[DFT-PBEsol] HfN (Fm-3m), randomly distributed Ti_Hf substitutional defects, 2.9 per 100 lattice sites, or 6% of the Hf sites: smallest nearest-neighbour separation between titanium atoms = 3.07 Å, closest Ti···Hf contact = 3.09 Å, closest Ti···N contact = 2.18 Å, smallest nearest-neighbour separation between hafnium atoms = 3.11 Å, closest Hf···N contact = 2.19 Å, smallest nearest-neighbour separation between nitrogen atoms = 3.10 Å
[DFT-PBEsol] TiSi2 (Cmcm), randomly distributed Si_Ti substitutional defects, 12.1 per 100 lattice sites, or 36% of the Ti sites (remark: the lattice partly rebuilt itself on relaxing; not fully relaxed): smallest nearest-neighbour separation between titanium atoms = 3.17 Å, closest Ti···Si contact = 2.46 Å, smallest nearest-neighbour separation between silicon atoms = 2.28 Å